hydrogen interstitial near the heterointerface of an amorphous Al2O3 film on amorphous Si3N4, 3.8 Å from interface 2 in a-Si3N4, bonded to 1 N for q = +1 and to 1 Si for q = -1
functional: HISS
remark: one site in one model; not converged with the cell's size; its depth differs with its charge; the same calculation in HSE06 missed its lab check
(+1/-1) charge transition level above the a-Si3N4 VBM: 2.55 eV

α-AlF3(11-20), ligand transfer F* + SiHCl(CH3)2 → Cl* + SiHF(CH3)2, which hands Cl to a top Al atom (originally bonded to 5 F), surface unit cell of 1.39 nm²
functional: rev-vdW-DF2//r2SCAN+rVV10
remark: r2SCAN+rVV10 missed its lab check on barriers; a lower path may exist; a more strongly bound state lies off this path; the ligand ends on another atom
overall activation barrier including product desorption (maximum energy increase from any state to a subsequent one): 0.81 eV

non-crystalline In-Ga oxide of metal composition In:Ga = 1:5, Ga atom (neighbours O at 1.79, 1.80, 1.85 and 1.95 Å; nearest metal Ga at 2.73 Å; 2.97 Å from the defect) at interstitial H (charge +1; as a hydroxyl; nearest metals Ga at 2.4 Å, In at 2.6 Å, Ga at 2.7 Å, Ga at 2.9 Å and Ga at 3.0 Å)
functional: HSE06 on r2SCAN geometries
remark: such values missed their lab check; a learned potential made the glass
⁷¹Ga C_Q: 25.9 MHz
EFG tensor asymmetry: 0.57

AbC AbC-stacked PtSSe/PtSe2 heterobilayer with PtSSe on top, ordered Se-Pt-S from the bottom, anion positions in capital letters, lowest plane first, strained to remove the lattice mismatch
functional: HSE06 on r2SCAN+rVV10 geometries
remark: not checked against measurements
valence band edge E_v relative to the upper vacuum level (at fractional position 0.24 along the line from Γ to K): -6.408 eV
layer 1 character of the valence-band maximum (bottom layer = 1): 55 %
layer 2 character of the valence-band maximum (bottom layer = 1): 45 %
conduction band edge at a fraction 0.50 of the Γ→M path, referenced to the vacuum level above the slab: -5.043 eV
layer 1 contribution to the CBM (layers counted from the bottom): 56 %
layer 2 contribution to the CBM (layers counted from the bottom): 44 %

zinc(II) oxide, Li(i)–Ag(Zn) complex, charge +1, Cs symmetry, local vibrational mode: the highest of 5
functional: HSE06 at r2SCAN's lattice
remark: its lab check passed, but had no case like this
wave number within the harmonic approximation: 691 cm-1

β-gallia, H(i)–C(O) complex, 3-fold Ga-coordinated O site, mean distance 1.91 Å, total magnetic moment 0 μB for q = +3 and 1 μB for q = +2, metastable configuration for q = +3
functional: r²SCAN
remark: it has rearranged away from the named sites; one charge is never the lowest (negative U)
mass-weighted lattice relaxation ΔQ between the +3 and +2 charge states: 5.17 amu^½ Å
largest atomic displacement between the +3 and +2 charge states: 0.66 Å

a-HfO2 surface at a coverage of 6.7 OH/nm², band of the torsion of OH bonded to Hf (mixed with the antisymmetric Hf-O stretch of OH bonded to two Hf; the lower in wavenumber of 2 such; one mode per cell), 1.2 nm² supercell
functional: rev-vdW-DF2
remark: such values missed their lab check in r2SCAN+rVV10; one small patch, and a learned potential made the glass; less sure, as it couples to atoms that were held
wave number (harmonic): 369 cm-1

adsorbed AlF3 on Al-terminated NiAl(100)
functional: RPBE//rev-vdW-DF2
remark: the same calculation in rev-vdW-DF2 missed its lab check
energy of adsorption (negative = exothermic): -2.08 eV
formation energy E_f with respect to solid aluminum and gaseous HF and H2: -5.60 eV

HCl + Ge(GeH3)3(OGeH3) reaction yielding GeCl(GeH3)3 + GeH3(OH) in water, 1 mol dm⁻³ in pure water, undissociated forms, no explicit solvent
functional: ωB97M-V/C-PCM//B3LYP-D4
remark: checked against only a few measurements
free energy of reaction ΔG_r (T = 25 °C): -57.9 kJ mol⁻¹

thermal ALD of ScSi on Sc/Si-terminated ScSi(010) (axes c < a < b) from Sc(Me-amd)Cp2, then SiH2Cl2, doses: 10 Pa for 2 s then 100 Pa for 10 s, with 5 s purges, Me-amd: N,N'-dimethylacetamidinate
functional: a mean-field microkinetic model on RPBE//rev-vdW-DF2 (worse than guessing on published processes)
remark: this model missed its lab check; the model has no silicide that is richer in Si; the precursor already loosens a ligand as it lands; the model has no sink for the precursor's carbon, so any that stays limits growth; no growth of ScSi; that may be false, as this functional puts deposition too far uphill
net number of Sc atoms deposited per unit area per cycle at 100 °C: 0.00 atoms/nm²
net number of Sc atoms deposited per unit area per cycle at 200 °C: 0.00 atoms/nm²
net number of Sc atoms deposited per unit area per cycle at 300 °C: 0.00 atoms/nm²
net number of Sc atoms deposited per unit area per cycle at 400 °C: 0.00 atoms/nm²

C-type yttrium(III) oxide, H(i)–Ca(Y) complex, charge 0, C1 symmetry, local vibrational mode: the highest of 3, mainly a stretch of O-H
functional: r²SCAN
fraction of the mode's kinetic energy localized on the defect's H atom: 0.94
fractional contribution to the kinetic energy of the mode from one oxygen atom located 0.98 Å from the defect hydrogen: 0.06
displacement angle θ relative to ⟨111⟩ (defect H): 7 degrees

amorphous SiO2 between Mo(110) electrodes with 1.8 more O per nm², O atom (bonded to 1 Si at 1.61 Å and 1 Ti at 1.89 Å with an angle of 99°; bonded to the added Ti; 3.3 Å into the amorphous SiO2 from the electrode's outer plane) at Ti on Si's site (2.5 Å into the amorphous SiO2 from the electrode's outer plane) in a stack
functional: r2SCAN ΔSCF
remark: atoms' shifts narrowly missed their lab check; one small model of the interface; the stack has a lower, rebuilt form; includes a wider rearrangement of the stack; a final state screened by an electron from the metal, up to 1 eV under the poorly screened one; the oxide's binding energies are probably too high
O 1s BE (vs. E_F, calibrated to one measured line): 530.49 eV

H interstitial in amorphous In-Ga-Zn-O (In:Ga:Zn = 4:1:1), number of atoms: 174, sample index: 1, Fermi level: CBM, reference: ½H2
functional: HSE06 (relaxed in HSE06)
remark: a learned potential made the glass; not checked against measurements
most-stable-site formation energy (charge -1, only hydridic H counted at -1): 0.93 eV

amorphous Si3N4 surface bearing 4.3 fluorine atoms and 4.3 NH groups per square nanometer, etch step (*N)SiF3 + CH3F(g) → *N(CH3) + SiF4(g) (CH3F breaking the last Si-N back bond; once the site has reacted with 2 HF), Si site with initial Si-F bond lengths of 1.57, 1.58 and 1.58 Å and Si-N of 1.67 Å, cleavage of the 1.67 Å bond, 1.16 nm² surface cell
functional: RPBE//r2SCAN+rVV10
remark: not checked against measurements; one patch of a glass that a learned potential made; one site of one small amorphous model; the surface is metastable, as it has a lower form
reactant adsorption energy (negative if bound): 0.01 eV

zirconium disilicide [Cmcm, #63], Sc in solid solution, chemical potentials bounded by the elemental phases or spontaneous vacancy formation, competing compounds not considered
functional: optB86b-vdW on r2SCAN geometries
remark: the same calculation in r2SCAN missed its lab check
equilibrium activation energy for diffusion by the Zr vacancy mechanism, relative to its most stable site (Zr-rich limit): 8.96 eV
equilibrium E_a for Zr-vacancy-assisted diffusion from the ground-state site, Si-rich: 6.57 eV

amorphous InGaZnO_x (In/Ga/Zn molar ratio 2/3/1), O atom (bonded to 2 In and 2 Ga; 3.97 Å from the defect) at interstitial H (charge -1; as H on metal; nearest metals Zn at 1.7 Å, Zn at 2.0 Å, In at 2.4 Å, In at 2.8 Å and Ga at 3.6 Å)
functional: r²SCAN
remark: such values missed their lab check; a learned potential made the glass; usually not the lowest form at this charge; includes a lasting rearrangement of the glass
NQCC C_Q for ¹⁷O: 4.02 MHz
EFG tensor asymmetry: 0.75

wurtzite AlN co-doped with Mg (8.33% of cation sites) and Si (8.33% of cation sites), (0001) film, +1% biaxial strain, Al40Mg4Si4N48 SQS cell, homogeneous polarization switching via the h-BN-like structure
functional: HSE06 on r2SCAN+rVV10 geometries
computed band gap E_g (at the transition state): 4.53 eV

elementary step HCHO* → HCO* + H* on Rh(111) precovered with 1.9 cyclopentadienyl groups per nm², 1.57 nm² surface supercell
functional: rev-vdW-DF2
TS C···H distance (bond cleavage): 1.39 Å
imaginary frequency of the transition state (magnitude, rigid slab): 414 cm-1
net adsorbate charge at the transition state from Bader analysis: -0.49 e
zero-point vibrational energy correction to the forward reaction barrier: -0.13 eV

Ir(111) (clean surface), C atom (in C5H7O2; bonded to H and 2 C, and to Ir of the surface) of the adsorbed product of the step Cu(acac)2 → Cu(acac)* + acac*, adsorbate coverage of 0.98 per nm²
functional: RPBE ΔSCF on r2SCAN+rVV10 geometries
remark: not checked against measurements; the product may have lower forms
shift in C 1s core ionisation energy (binding energy plus adsorbate-free surface work function) relative to carbon attached to 4 H in CH4 gas: -1.29 eV

p(2×2)-O on Ru(0001) at a quarter monolayer in hcp hollows, band of the C-C stretch of CH3 bonded to C (mixed with the skeletal bend at C bonded to three C and Pt; skeletal bend at Pt bonded to seven C and two Ru; one mode per cell) at the reacting site after the step Pt(MeCp)Me3 → Pt(MeCp)Me2* + Me*, 1.0 nm² supercell
functional: rev-vdW-DF2
remark: the product may have lower forms
average interatomic distance in the bonds that stretch: 1.491 Å

MgZnO2 (Pmc21) with Nb on 6.25% of the Zn sites (1.3×10²¹ cm⁻³), ordered alloy, periodic array of neutral dopants, at the undoped r2SCAN lattice, no spin-orbit coupling
functional: r²SCAN
remark: not checked against measurements; one dopant per cell can't show mixed charge states
free electrons per dopant: 1

4H-SiC [P63mc], Cu on Si's site, 4H polytype, hexagonal (h) Si site, charge -2, 1 unpaired electron
functional: PBEsol (partly with r2SCAN force constants) + T-matrix
remark: not checked against measurements; the defect's scattering is probably a little low; a charged defect's resonance can depend on the cell's size; leaves out scattering by the defect's spin or reorientation; rough, as its electronic state depends on the k-points; sensitive to a small gap between the defect's levels
lowest resonance frequency in phonon scattering from the phase shifts, including broad resonances: 4.2 THz

hafnium diboride [P6/mmm, #191], (10-10) cleavage, AlB2-type lattice, fracture surfaces ending in Hf and B respectively, their top layers 0.91 Å apart in the bulk
functional: RPBE on rescaled r2SCAN geometries
remark: not checked against measurements
relaxed cleavage energy (sum over both faces, 1×1 cell): 7.60 J m⁻²
ideal work of separation W_sep to create two unrelaxed surfaces: 8.61 J m⁻²
ideal cleavage strength (rigid separation, estimated at the opening where the r2SCAN stress peaks): 54.1 GPa

clausthalite (lead(II) selenide), N(i)
functional: HSE
remark: this charge state isn't settled
nearest-neighbour N–Se distance, charge state +1: 1.75 Å